Computed values

HSE06 run on monoclinic hafnium(IV) oxide, N–H defect pair (N_O–H_i), oxygen site having 3 hafnium neighbours, mean distance 2.08 Å, excess of spin-up over spin-down worth 1 μB at charge +3 and 0 μB at charge +2, charge +2 relaxed to a metastable form (remark: one charge is never the lowest (negative U); it has rearranged away from the named sites; the pair isn't bound at some charges) finished: (3+/2+) charge transition level above the VBM = 1.94 eV, (3+/2+) charge transition level below the CBM = 3.78 eV
dielectric-dependent range-separated hybrid r²SCAN run on F_Se–V_Se complex with the vacancy across the layer in free-standing monolayer 2H-WSe2 (remark: such values missed their lab check) finished: (1+/0) charge transition level above the VBM = 1.02 eV, (1+/0) charge transition level below the CBM = 1.55 eV, ε(+1/0) − E_vac = -4.74 eV, (0/1−) charge transition level above the VBM = 1.99 eV, (0/1−) charge transition level below the CBM = 0.58 eV, ε(0/-1) − E_vac = -3.77 eV
r²SCAN+rVV10 + SOC run on isolated silver adatom on an unsupported phosphorene monolayer (remark: depends on the cell's size; such values missed their lab check) finished: (0/1−) charge transition level above the VBM = 1.26 eV, (0/1−) charge transition level below the CBM = -0.23 eV, ε(0/-1) − E_vac = -3.93 eV
dielectric-dependent range-separated hybrid r²SCAN run on Co_Mo defect in a free-standing 2H-MoSe2 monolayer (remark: its spin or shape changed in this method; such values missed their lab check) finished: (2+/1+) charge transition level above the VBM = -0.13 eV, (2+/1+) charge transition level below the CBM = 2.56 eV, ε(+2/+1) − E_vac = -6.11 eV, (1+/0) charge transition level above the VBM = 0.79 eV, (1+/0) charge transition level below the CBM = 1.65 eV, ε(+1/0) − E_vac = -5.20 eV
DD-RSH-CAM run on sinoite (disilicon dinitride oxide), Ag incorporated on the Si sublattice (Ag_Si) (remark: less sure for a partly filled d or f shell; the host's gap may be too wide) finished: (2−/3−) charge transition level above the VBM = 5.46 eV, (2−/3−) charge transition level below the CBM = 2.65 eV
r²SCAN+rVV10 + SOC run on O_ad on free-standing puckered single-layer SnS (remark: one charge is never the lowest in HSE06 (negative U); such values missed their lab check) finished: (1+/0) charge transition level above the VBM = -0.09 eV, (1+/0) charge transition level below the CBM = 1.87 eV, ε(+1/0) − E_vac = -5.05 eV, (0/1−) charge transition level above the VBM = 1.62 eV, (0/1−) charge transition level below the CBM = 0.16 eV, ε(0/-1) − E_vac = -3.34 eV
rev-vdW-DF2 run on Ge substituting for Se in free-standing monolayer InSe (remark: such values missed their lab check) finished: (0/1−) charge transition level above the VBM = 1.36 eV, (0/1−) charge transition level below the CBM = 0.10 eV, ε(0/-1) − E_vac = -4.79 eV, (1−/2−) charge transition level above the VBM = 1.95 eV, (1−/2−) charge transition level below the CBM = -0.49 eV, ε(-1/-2) − E_vac = -4.21 eV
HSE06 run on substitutional defect F_Se in an unsupported 1T-HfSe2 sheet one monolayer thick (remark: a shallow level, mostly set by the cell's size; depends on the cell's size; such values missed their lab check) finished: (1+/0) charge transition level above the VBM = 1.16 eV, (1+/0) charge transition level below the CBM = 0.20 eV, ε(+1/0) − E_vac = -4.98 eV